{"compound": "Ge5Si8C", "space_group": "#160", "method": "LDA", "formation energy from the elements [eV/atom]": 0.2}